Simulation summary

M06-SX run on CsRbAsBr5 (space group Imm2) (remark: doubtful: it includes the strain energy of another functional's geometry) finished: energy relative to the composition-weighted average of Cs₂AsBr₅ and Rb₂AsBr₅ in their I4mm forms = 3.389 meV/atom